DFT results

When CdBeTe2 (space group Pmn2_1) is calculated with r²SCAN+rVV10, the electric field gradient Vzz at Cd is -2.12 ×10²¹ V/m², the asymmetry parameter η of the Cd EFG tensor is 0.02, the electric field gradient Vzz at Be is -0.066 ×10²¹ V/m², the asymmetry parameter η of the Be EFG tensor is 0.34, the magnitude of CQ(Be) is 0.084 MHz and the Be NQR frequency ν_NQR (highest line) is 0.043 MHz.